Simulation summary

r2SCAN run on ZrNb(PO4)3 [R3c] (remark: without LO-TO splitting) finished: highest zone-center phonon frequency = 1287 cm-1
r2SCAN run on La2BiO5 [C2] finished: electron Frohlich coupling = 2.72, electron polaron binding = 156 meV, electron polaron mass = 2.0 m_e, hole Frohlich coupling = 5.83, mean longitudinal polar phonon = 55 meV
r2SCAN with spin–orbit coupling run on Ba₂ZnBi₂ [Ibam] (remark: The undoped crystal's own electrons and holes change the coefficient by 10 μV/K or more up to 10²⁰ per cm³ at 300 K, up to 10²⁰ at 600 K and up to 10²⁰ at 900 K, and the second set's often at heavier doping and lower temperature too. Those values hang on the overlap, and on giving electrons and holes the same relaxation time. r2SCAN can close a real gap. HSE06 gives these bands no gap) finished: undoped Seebeck coefficient (c, 300 K) = 42 μV/K, undoped Seebeck coefficient (c, 600 K) = 52 μV/K, undoped Seebeck coefficient (c, 900 K) = 49 μV/K
r2SCAN+rVV10 run on CoS [C2/m] finished: vibrational free energy (50 K) = 43 meV/atom, vibrational free energy (100 K) = 41 meV/atom, vibrational free energy (200 K) = 27 meV/atom, vibrational free energy (298 K) = 3 meV/atom, vibrational free energy (600 K) = -110 meV/atom, vibrational free energy (1000 K) = -317 meV/atom
r2SCAN+rVV10 run on Rb₃Ru₂Cl₉ [P6₃/mmc] (remark: without LO-TO splitting) finished: highest zone-center phonon frequency = 351 cm-1
r2SCAN run on beta-PbF₂ finished: mean phonon frequency (Pb) = 77 cm-1, mean phonon frequency (F) = 187 cm-1
r2SCAN run on KLa2NbO6 [C2/m] finished: nearest neighbours (Nb–O) = 1.83 Å, nearest neighbours (La–O) = 2.36 Å, nearest neighbours (K–O) = 2.62 Å
r2SCAN run on Y₃Mg₂VS₈ [R3̄m], at 300 K finished: lattice thermal conductivity = 5.5 W/(m K), isotopically pure lattice thermal conductivity = 5.5 W/(m K), lattice thermal conductivity in 100 nm grains = 3.0 W/(m K), lattice thermal diffusivity = 3.4 mm²/s, isochoric heat capacity = 1.62 MJ/(m³ K), heat capacity weighted anharmonic linewidth percent of frequency = 2.0
r2SCAN+rVV10 and r2SCAN run on AgScTe₂ [R3m] finished: strongest Raman line = 56 cm-1, strongest Raman line percent of area = 35, strongest Raman line efficiency = 3400 ×10⁻⁹ per cm per sr, total Raman efficiency = 9800 ×10⁻⁹ per cm per sr, mean electronic permittivity = 10.71
r2SCAN with spin–orbit coupling run on cubic TiS₂ (remark: The undoped crystal's own electrons and holes change the coefficient by 10 μV/K or more up to 10¹⁹ per cm³ at 300 K, up to 10²⁰ at 600 K and up to 10²⁰ at 900 K, and the second set's often at heavier doping and lower temperature too. Those values, of which some even have their sign reversed, hang on the gap, and on giving electrons and holes the same relaxation time. r2SCAN usually makes a gap too narrow. HSE06 gives these bands a gap of 0.23 eV) finished: undoped conductivity over relaxation time (300 K) = 2.0 ×10¹⁸ per Ω m s, undoped conductivity over relaxation time (600 K) = 4.9 ×10¹⁸ per Ω m s, undoped conductivity over relaxation time (900 K) = 8.9 ×10¹⁸ per Ω m s
r2SCAN run on Cu₆TaVSe₈ [P4̄m2] finished: mean longitudinal polar phonon = 26 meV
r2SCAN run on wadsleyite-type Zn₂SiO₄, at 600 K finished: frequency below which heat is carried in 100 nm grains (50%) = 77 cm-1, frequency below which heat is carried in 100 nm grains (90%) = 395 cm-1
r2SCAN run on ZnBeS2 [P-4m2] (remark: signs depend on the cell's orientation) finished: electrons' part of the Pockels coefficient (r51) = 0.73 pm/V, electrons' part of the Pockels coefficient (r13) = 0.75 pm/V
HSE06 with spin–orbit coupling run on CoAs₂ [P2₁/c], holes finished: Seebeck coefficient at 900 K (doping 1e+18 per cm³) = 33 μV/K, Seebeck coefficient at 900 K (doping 1e+19 per cm³) = 83 μV/K, Seebeck coefficient at 900 K (doping 1e+20 per cm³) = 222 μV/K, Seebeck coefficient at 900 K (doping 1e+21 per cm³) = 117 μV/K
PBEsol with spin–orbit coupling run on LuAgSn [P6̄2m] finished: highest phonon energy = 24 meV
r2SCAN with spin–orbit coupling run on CaBi₂O₄ [Imma], holes finished: Seebeck coefficient at 900 K (doping 1e+18 per cm³) = 742 μV/K, Seebeck coefficient at 900 K (doping 1e+19 per cm³) = 547 μV/K, Seebeck coefficient at 900 K (doping 1e+20 per cm³) = 349 μV/K, Seebeck coefficient at 900 K (doping 1e+21 per cm³) = 154 μV/K